Crystal, Symmetry, Case, Method, Remark, Result
intermetallic MnCo3Al4, P4/mmm, "(110) slab, 8.0 Å thick film", r²SCAN, doubtful: it includes the strain energy of another functional's geometry, surface energy γ 2.23 J/m²
MoTa3S6Se2, Imm2, "Sb_S (site 2 of 3), on 1 of 12 sublattice sites", LDA, doubtful: it includes the strain energy of another functional's geometry, energy of substitution 2.45 eV